HfTaS2Se2, 2D sheet by r2SCAN meta-GGA (remark: doubtful) => WF 4.9 eV
(11-20)-oriented Sc4SnBiN2 surface (space group P-6m2), 5.0 Å slab by GGA-PBEsol => surface energy σ 1.4 J/m²
(10-10)-oriented La3NiSn surface (space group P6_3/mmc), 19.2 Å slab by GGA-PBEsol => WF 3.1 eV
(11-20)-oriented SrPtO3 surface (space group R-3), 11.1 Å slab by HSEsol+SOC => calculated Eg 2.1 eV
(101)-oriented hafnium germanate surface (space group I4_1/a), 8.8 Å slab by GGA-PBEsol => ionization potential (IP) 6.2 eV
(110)-oriented ScIrGa2 surface (space group Cmcm), 11.5 Å slab by r2SCAN meta-GGA => D(E) averaged from about 0.2 eV below to about 0.2 eV above EF 0.467 states/eV per atom
silver aluminum oxide (space group Pna2_1) by r²SCAN+D3(BJ)-ATM => calculated Eg 1.3 eV; vs expt.: band gap = 2.95 eV (orthorhombic β)
Sc2Mo2Cr7Co (space group P2_1), middle pair by r2SCAN meta-GGA => D(E) averaged from about 0.4 eV below to about 0.4 eV above EF 0.963 states/eV per atom, defect–defect interaction energy (negative if attractive) -0.164 eV